Computed values

1. gas-phase reaction AlH(CH3)F → AlHF + CH3: RPBE//PBE0-D3(BJ) (remark: not checked against measurements) reaction enthalpy at 298 K 310.8 kJ/mol
2. the gas-phase reaction Al(MeCp) → Al + MeCp: ωB97M(2)//PBE0-D3(BJ) (remark: not checked against measurements) reaction enthalpy at 298 K 395.0 kJ/mol
3. gas-phase reaction Zn(OEt)2 → ZnH(OEt) + MeCHO: ωB97M(2)//PBE0-D3(BJ) (remark: not checked against measurements) reaction enthalpy at 298 K 80.5 kJ/mol
4. the gas-phase ligand exchange AlCl3 + Si2H6 → AlHCl2 + SiH3SiH2Cl: PBE0-D3(BJ)//ωB97X-D3(BJ) (remark: not checked against measurements) reaction enthalpy at 298 K 59.0 kJ/mol
5. abstraction Si2H6(g) + Br(g) → SiH3SiH2(g) + HBr(g): ωB97M-V//ωB97X-D3(BJ) reaction enthalpy at 298 K 16.3 kJ/mol, Gibbs energy of reaction at 100 °C and 1 bar 0.9 kJ/mol, Gibbs energy of reaction at 200 °C and 1 bar -3.3 kJ/mol, Gibbs energy of reaction at 300 °C and 1 bar -7.5 kJ/mol, Gibbs energy of reaction at 400 °C and 1 bar -11.7 kJ/mol
6. gas-phase reaction CH3CH2CH2N(CH3)CH3 → CH3CH2CH2 + N(CH3)2: r2SCAN-D4//PBE0-D3(BJ) (remark: not checked against measurements) reaction enthalpy at 298 K 285.2 kJ/mol
7. AlH(CH3)2 + SiH4 → AlH(SiH3)(CH3) + CH4 (silylation, gas phase): ωB97M-V//ωB97X-D3(BJ) (remark: not checked against measurements) reaction enthalpy at 298 K 4.9 kJ/mol, Gibbs energy of reaction at 100 °C and 1 bar 1.6 kJ/mol, Gibbs energy of reaction at 200 °C and 1 bar 0.8 kJ/mol, Gibbs energy of reaction at 300 °C and 1 bar -0.1 kJ/mol, Gibbs energy of reaction at 400 °C and 1 bar -0.8 kJ/mol
8. the gas-phase reaction Al(MeCp)Cl2 → Al(MeCp)Cl + Cl: optB88-vdW//PBE0-D3(BJ) (remark: not checked against measurements) reaction enthalpy at 298 K 450.4 kJ/mol
9. gas-phase reaction CoCp(CO) + Si(CH3)(OSiH3)3 → Co(Si(OSiH3)3)(CH3)Cp(CO), second reactant: a molecular model of a methyl; surface modeled: a low-k organosilicate: PBE0-D3(BJ)//ωB97X-D3(BJ) (remark: not checked against measurements; a species has a lower, rearranged form; a species is a high-lying singlet, not what would really form) reaction enthalpy at 298 K 7.9 kJ/mol
10. gas-phase reaction Co(tmeda)Cl2 → Co(tmeda)Cl + Cl, tmeda: tetramethylethylenediamine: PBE0-D3(BJ) (remark: not checked against measurements) reaction enthalpy at 298 K 423.4 kJ/mol, reaction entropy at 298 K and 1 bar 141 J/(mol K)
11. gas-phase reaction WF6 + SiF(OH)(OSiH3)2 → W(OSiF(OSiH3)2)F5 + HF, second reactant: a molecular model of a silanol beside a fluoride; surface modeled: silica: PBE0-D3(BJ)//ωB97X-D3(BJ) (remark: not checked against measurements) reaction enthalpy at 298 K -9.0 kJ/mol
12. IrF6 + Al(CH3)3 → Ir(CH3)F5 + Al(CH3)2F (gas-phase ligand exchange): CCSD(T)//ωB97X-D3(BJ) (remark: not checked against measurements; strong spin-orbit coupling is left out) reaction enthalpy at 298 K -219.2 kJ/mol
13. gas-phase reaction Hf(CH3O)(MeCp)2(CH3) + Si(NH2)4 → Hf(MeCp)2(CH3)(NH2) + Si(NH2)3(OCH3), second reactant: a molecular model of an amino group; surface modeled: silicon nitride: PW6B95-D3(BJ)//ωB97X-D3(BJ) (remark: not checked against measurements) reaction enthalpy at 298 K 19.3 kJ/mol
14. gas-phase reaction MoOF4 + B(OH)(OSiH3)2 → MoO(OB(OSiH3)2)F3 + HF, second reactant: a molecular model of boron's hydroxyl; surface modeled: silica: PBE0-D3(BJ)//ωB97X-D3(BJ) (remark: not checked against measurements; the new group bends back onto the metal, which a surface may not allow) reaction enthalpy at 298 K 7.3 kJ/mol
15. protonolysis reaction Zn(C2H5)2(g) + N2H4(g) → Zn(NH2NH)(C2H5)(g) + C2H6(g): ωB97M-V//ωB97X-D3(BJ) reaction enthalpy at 298 K -45.3 kJ/mol, Gibbs energy of reaction at 100 °C and 1 bar -44.2 kJ/mol, Gibbs energy of reaction at 200 °C and 1 bar -43.8 kJ/mol, Gibbs energy of reaction at 300 °C and 1 bar -43.4 kJ/mol, Gibbs energy of reaction at 400 °C and 1 bar -43.0 kJ/mol
16. gas-phase reaction HCl + cyclo[CH2SiH2CH2SiH2] → CH3SiH2CH2SiH2Cl, second reactant: a molecular model of a carbosilane ring of two Si; surface modeled: a low-k organosilicate: PW6B95-D3(BJ)//ωB97X-D3(BJ) (remark: not checked against measurements) reaction enthalpy at 298 K -172.0 kJ/mol
17. gas-phase reaction SbH2F → SbH + HF: PBE0-D3(BJ) (remark: not checked against measurements) reaction enthalpy at 298 K 116.0 kJ/mol, reaction entropy at 298 K and 1 bar 118 J/(mol K)
18. MoO2I2 + Al(CH3)3 → MoO2(CH3)I + Al(CH3)2I (gas-phase ligand exchange): CCSD(T)//ωB97X-D3(BJ) (remark: not checked against measurements) reaction enthalpy at 298 K -30.5 kJ/mol
19. gas-phase reaction Al(NMe2)3 + H2S → Al(NMe2)2(SH) + HNMe2: ωB97M-V//PBE0-D3(BJ) (remark: not checked against measurements) reaction enthalpy at 298 K -25.7 kJ/mol, Gibbs energy of reaction at 298 K and 1 bar -37 kJ/mol, Gibbs energy of reaction at 500 K and 1 bar -45 kJ/mol, Gibbs energy of reaction at 700 K and 1 bar -53 kJ/mol
20. the gas-phase reaction V(tBu)4 → VH(tBu)3 + Me2C=CH2: ωB97M(2)//PBE0-D3(BJ) (remark: not checked against measurements) reaction enthalpy at 298 K 75.4 kJ/mol
21. gas-phase reaction SiH3OCH(CH2N(CH3)2)(CH3) → Hdmap + SiH2, Hdmap: 1-dimethylamino-2-propanol: ωB97M-V//PBE0-D3(BJ) (remark: not checked against measurements) reaction enthalpy at 298 K 310.6 kJ/mol
22. gas-phase reaction cyclo[C(CH3)CH2CH2CH2CH2CH] → cyclo[C(CH3)CH2CH2CH2CHCH] + H: optB88-vdW//PBE0-D3(BJ) (remark: not checked against measurements) reaction enthalpy at 298 K 333.2 kJ/mol
23. the gas-phase reaction Al(C2H5)2(hfac) → Al(C2H5)2 + hfac, hfac: hexafluoroacetylacetonate: ωB97M-V//PBE0-D3(BJ) (remark: not checked against measurements) reaction enthalpy at 298 K 593.4 kJ/mol
24. gas-phase reaction Rh(EtCp)(C2H4)2 + H2 → RhH(C2H4)2 + EtCpH: CCSD(T)//PBE0-D3(BJ) (remark: not checked against measurements) reaction enthalpy at 298 K 187.9 kJ/mol